Computed values

| Compound | Space group | Case | Method | Result | measured |
|---|---|---|---|---|---|
| Ga₂InN₄Y | I-4m2, tetragonal | - | DFT-PBEsol | lowest optical phonon frequency at Γ (imaginary shown as negative) -247.3 cm-1 | - |
| As₃Ga₄P | Amm2, orthorhombic | +1.5% isotropic strain within the (001) plane | GFN1-xTB (tight binding) | lowest optical phonon frequency at Γ (imaginary shown as negative) 52.09 cm-1 | - |
| cubic potassium hexafluorosilicate | Fm-3m, cubic | - | DFT-PBEsol | lowest optical phonon frequency at Γ (imaginary shown as negative) 44.13 cm-1; average high-frequency dielectric constant 1.918; orientationally averaged refractive index in the long-wavelength limit 1.385; optical birefringence (extraordinary minus ordinary) 0.000 | refractive index = 1.4 (hieratite) |
| As₃BIn₂ | Imm2, orthorhombic | - | DFT-PBEsol | lowest optical phonon frequency at Γ (imaginary shown as negative) 45.83 cm-1 | - |
| In₄S₂SeTe | P3m1, trigonal | - | PBE+D3(BJ) | lowest optical phonon frequency at Γ (imaginary shown as negative) 16.71 cm-1 | - |
| Au₂GeP₂ | Cmcm, orthorhombic | - | DFT-PBE | lowest optical phonon frequency at Γ (imaginary shown as negative) -37.81 cm-1 | - |
| BaReH₉ (barium nonahydridorhenate) | P6₃/mmc, hexagonal | lattice fixed to that of SrReH₉ | DFT-PBE | lowest optical phonon frequency at Γ (imaginary shown as negative) 74.16 cm-1; average high-frequency dielectric constant 4.126 | - |
| CsMn₂O₆Y | P-6m2, hexagonal | - | SevenNet-l3i5 (machine-learned potential) | lowest optical phonon frequency at Γ (imaginary shown as negative) -289.5 cm-1 | - |
| orthorhombic perovskite barium titanate | - | - | DFT-PBEsol | lowest optical phonon frequency at Γ (imaginary shown as negative) -77.87 cm-1; average high-frequency dielectric constant 6.026; orientationally averaged refractive index in the long-wavelength limit 2.455 | refractive index = 2.395 (orthorhombic, at 589 nm, least principal value); BaTiO3 (P4mm): electronic permittivity = 5.4 |
| MgO₆SnZn₄ | P3m1, trigonal | - | MACE-MPA-0 (machine-learned potential) | lowest optical phonon frequency at Γ (imaginary shown as negative) 14.73 cm-1 | - |
| Cl₄IRb₅ | P4/mmm, tetragonal | lattice fixed to that of Cs₅Cl₄I | DFT-PBE | lowest optical phonon frequency at Γ (imaginary shown as negative) -27.42 cm-1 | - |
| NbTa | P4/mmm, tetragonal | - | DFT-PBE | lowest optical phonon frequency at Γ (imaginary shown as negative) 115.0 cm-1 | - |
| S₄Se₃Zn₇ | R3m, rhombohedral | - | optB88-vdW | lowest optical phonon frequency at Γ (imaginary shown as negative) 32.91 cm-1 | - |
| CoSe | P63/mmc | at 3 GPa | PET-OMat-S (machine-learned potential) | lowest optical phonon frequency at Γ (imaginary shown as negative) 94.88 cm-1 | - |
| delafossite CuInO2 | R-3m | -1% biaxial strain in the (10-10) plane | DFT-PBEsol | lowest optical phonon frequency at Γ (imaginary shown as negative) 122.4 cm-1 | - |
| As₄InSc₂Y | I4/mmm, tetragonal | - | DFT-r2SCAN | lowest optical phonon frequency at Γ (imaginary shown as negative) 26.35 cm-1 | - |
| cubic indium nitride | - | -0.8% isotropic strain within the (001) plane | DFT-PBEsol | lowest optical phonon frequency at Γ (imaginary shown as negative) 457.0 cm-1 | - |
| GeSi | P-3m1, trigonal | +0.8% isotropic strain within the (11-20) plane | GFN1-xTB (tight binding) | lowest optical phonon frequency at Γ (imaginary shown as negative) 68.97 cm-1 | - |
| AgCs₂F₆Y | Fm-3m, cubic | lattice fixed to that of Cs₂NaYF₆ | DFT (LDA) | lowest optical phonon frequency at Γ (imaginary shown as negative) -39.82 cm-1; average high-frequency dielectric constant 2.754; orientationally averaged refractive index in the long-wavelength limit 1.660; optical birefringence (extraordinary minus ordinary) 0.000 | - |
| CNbSiZr | R3m, rhombohedral | - | SevenNet-l3i5 (machine-learned potential) | lowest optical phonon frequency at Γ (imaginary shown as negative) 154.1 cm-1 | - |
| Hg₂MgSe₄Zn | Pmm2, orthorhombic | - | MACE-MPA-0 (machine-learned potential) | lowest optical phonon frequency at Γ (imaginary shown as negative) 13.42 cm-1 | - |
| 1T-hafnium diselenide | - | [11-20], [0001] shear strain component = +1.5% | PBE+D3(BJ) | lowest optical phonon frequency at Γ (imaginary shown as negative) 96.35 cm-1 | - |
| Ge₃Ni₂Pd₂Si | Pm, monoclinic | - | MACE-MPA-0 (machine-learned potential) | lowest optical phonon frequency at Γ (imaginary shown as negative) 93.51 cm-1 | - |
| As₂PbSe₂Te₂ | R-3m, rhombohedral | - | r2SCAN+rVV10 | lowest optical phonon frequency at Γ (imaginary shown as negative) 33.16 cm-1 | - |